* cobalt (Co) in No. 194, under a constant hydrostatic pressure of 8 GPa, in tension along [0001], other stresses relaxed, stress and strain counted from the hydrostatic state: DFT-PBEsol (remark: past the first instability in PBEsol) magnetic moment (per 2-atom cell, at 12.5% tensile strain) 3.29 μB, magnetic moment (per 2-atom cell, at 15% tensile strain) 3.32 μB, magnetic moment (per 2-atom cell, at 17.5% tensile strain) 3.36 μB, magnetic moment (per 2-atom cell, at 20% tensile strain) 3.38 μB, magnetic moment (per 2-atom cell, at 22.5% tensile strain) 3.41 μB, magnetic moment (per 2-atom cell, at 25% tensile strain) 3.43 μB
* iron (Fe) in No. 229, in shear on (123) along [11-1], other stresses relaxed: DFT-PBEsol magnetic moment (per 1-atom cell, at 0% shear strain) 2.1 μB, magnetic moment (per 1-atom cell, at 1.4% shear strain) 2.1 μB, magnetic moment (per 1-atom cell, at 3.5% shear strain) 2.1 μB, magnetic moment (per 1-atom cell, at 7% shear strain) 2.11 μB, magnetic moment (per 1-atom cell, at 10.5% shear strain) 2.13 μB, magnetic moment (per 1-atom cell, at 14% shear strain) 2.17 μB